Calculated properties

Q: What does transition-state theory on optB88-vdW//r2SCAN+rVV10 give for the reaction O-H* + Ru(tmm)(CO)3 → O-Ru(CO)3(tmm·H)* (Ru(tmm)(CO)3 = tricarbonyl(trimethylenemethane)ruthenium) on hydroxylated monoclinic HfO2(-111), with 2.3 terminal OH and 2.3 bridging OH per nm² (1.31 nm² cell, gas at 10 Pa) (remark: r2SCAN+rVV10 missed its lab check on sticking probabilities; a lower path may exist; the adsorbed and transition states count from slightly different forms of the surface; the reference surface relaxed to a lower form; the surface rearranged as it relaxed; with estimated vibrations)?
A: The log10 of the rate constant from the adsorbed state in s⁻¹ at 250 °C is 0.3.